Computed values

When Zr3AlC2 MAX phase (P63/mmc) is calculated with r2SCAN+rVV10, for the best-conducting or the mean polarisation (remark: above a zero of ε1 at 1.45 eV that is too damped to count), the lowest plasmon energy for the most conductive or the average polarisation is 16.59 eV.
When MoB2 (P6_3/mmc) (spin-orbit: if heavy) is calculated with r2SCAN, the r2SCAN resistivity of a square wire of width 8 nm at room temperature, including any spin-orbit correction is 17.3 micro-ohm cm.
We ran PBEsol on NaZn2GaTe4 (I-42m) (temperature: 300) and found that its lattice thermal conductivity κ_l parallel to c at room temperature from Boltzmann transport calculations with the PBEsol functional is 0.95 W/m-K.
When the (210) face of ordered Hf0.5Zr0.5N (P4/mmm) is calculated with r2SCAN, the work function Φ is 2.4 eV.
We ran r2SCAN+rVV10 on SrBiSb (P21/m) and found that its G is 20 GPa and its E-modulus is 50 GPa.
When ordered CdTe0.5Se0.5 (R3m) (temperature: 300) is calculated with HSE06, the lattice thermal cond. κ_latt ∥ c (T = 300 K, HSE06, Boltzmann eq.) is 5.08 W/m-K.
We ran r2SCAN+rVV10 on the (111) surface of Bi2WO6 (Aea2) and found that its surface energy σ is 0.9 J/m^2.
We ran HSE06 on Sr8Bi4OF2 (I4/mmm) and found that its calculated bandgap energy is 1.5 eV.
We ran r2SCAN on wurtz-stannite Ag2CdGeS4 and found that its G is 16 GPa and its E-modulus is 43 GPa.
When Cd6PtO8 (Fm-3m) is calculated with Boltzmann equation in r2SCAN, the off-diagonal fraction κ_OD/κ_L at room temperature (BTE, r2SCAN) is 7.03 %, the ratio of maximum to minimum directional lattice thermal conductivity at room temperature from the Boltzmann transport equation with the r2SCAN functional is 1.00, the smallest principal value of the lattice thermal conductivity tensor at room temperature calculated with the r²SCAN functional is 5.25 W/m-K, the mean relative phonon linewidth at room temperature (BTE, r2SCAN) is 3.88 % and the average lattice thermal conductivity at room temperature from the Boltzmann transport equation with r2SCAN is 5.25 W/m-K.
We ran r2SCAN+rVV10 on tetragonal LaVO4 and found that its magnetic moment is 0.0 μB per atom.
When BaAg4Ge2 (Cmmm) is calculated with linear response in r2SCAN, the electron-phonon coupling constant is 0.58.
We ran r2SCAN+rVV10 on Tb3OsCl3 (P2_1/m) and found that its ρ is 6.85 g/cm³, its energy above the convex hull of competing phases is 56 meV per atom and its total density of states (TDOS) at E_F is 0.28 per eV per atom.
We ran r2SCAN on LuHf5Si4 (Amm2) and found that its formation energy per atom is -0.8 eV/atom.
When Nd3InS6 (Pnnm) is calculated with r2SCAN+rVV10, the formation energy per atom is -2.0 eV/atom.
When Sr2Zn3Ge (Pmm2) (wavelength: 633, thickness: 10) is calculated with r2SCAN, the a* value is -6, the color coordinate b* is 17, the C* is 18, the solar-weighted absorptance of a planar surface is 46 %, the visible light transmittance of a film 10 nm thick is 43 % and the width of the hyperbolic energy window is 0.00 eV.
We ran r2SCAN on CsCl-type ZrIr and found that its degree of current spin polarization (negative when minority-spin dominated) is 0.00 %, its smallest principal plasma frequency is 7.50 eV, its highest Drude plasma frequency along any direction is 7.50 eV, its resistivity × mean free path (ρλ) is 6.0 10⁻¹⁶ Ω m², its best-axis ρλ product is 6.0 10⁻¹⁶ Ω m² and its ρ_0λ along the worst transport axis is 6.0 10⁻¹⁶ Ω m².
We ran r2SCAN on CaCdZn2O4 (I-42m) and found that its average volume per atom is 14 Å³/atom.
When alpha-Mn2SiO4 is calculated with r2SCAN+U, with HSE06's ε∞, the wavenumber of the highest vibrational mode at the Brillouin zone center with TO–LO splitting is 1027 cm⁻¹ and the static birefringence Δn(0) is 0.289.
When ordered In0.5Ga0.5N (P3m1) is calculated with r2SCAN, the largest principal value of the r2SCAN BTE lattice thermal conductivity tensor at room temperature is 82.96 W/m-K.
We ran PBEsol on the (170) face of LaIrIn2 (Cmcm) and found that its work function Φ is 3.5 eV.
When ThSc2Mg (P4/mmm) is calculated with r2SCAN, the magnetic moment is 0.0 μB per atom.
We ran r2SCAN on Y5N4 (P-3m1) and found that its formation energy per atom is -1.7 eV/atom.
We ran PBEsol on ScAgSn2 (P4/mmm) (compare: mixture) and found that its DFT energy gap at the PBEsol level is 0.00 eV.
When Dy3GaTe2 (C2/m) (temperature: 300) is calculated with Boltzmann equation in r2SCAN (remark: without scattering by electrons; metallic, and in good metals electrons carry most of the heat; the lattice part leaves out scattering by electrons, so may be too high), the average lattice thermal conductivity at room temperature from the Boltzmann transport equation with r2SCAN is 7.93 W/m-K, the 300 K lattice thermal conductivity (LTC) in the lowest-κ direction from r2SCAN Boltzmann transport calculations is 7.38 W/m-K and the ratio of maximum to minimum directional lattice thermal conductivity at room temperature from the Boltzmann transport equation with the r2SCAN functional is 1.18.
When the (210) face of HfSb (P2_13) is calculated with r2SCAN, the surface energy σ is 1.3 J/m^2.
When Bi3GaS6 (Cmc2_1) is calculated with strained cells' levels (r2SCAN, without spin-orbit coupling), the valence-band deformation potential is 3.2 eV.
When CeZrPd4Si4 (P4/mmm) is calculated with r2SCAN, the max. atomic moment is 0.82 μ_B, the magnetisation μ_0M is 0.00 T, the modulus of the electron spin polarization P(E_F) is 0.00 % and the energy of the lowest non-ferromagnetic order relative to the ferromagnetic state is -22 meV per magnetic atom.
When La2LuSe3 (P-3m1) is calculated with r2SCAN, the K_0 is 77 GPa.
We ran r2SCAN+rVV10 on Sc2S3 (Fddd) and found that its G is 43 GPa and its E-modulus is 106 GPa.
We ran r2SCAN+rVV10 on ZnInAlS4 (R3m) and found that its magnetic moment is 0.0 μB per atom.
When Nb3W2Mo4 (P-3m1) is calculated with r2SCAN, the ρ is 11.63 g/cm³, the energy above the convex hull of competing phases is 9 meV per atom, the cohesive energy of the solid is 6.52 eV/atom and the total density of states (TDOS) at E_F is 0.45 per eV per atom.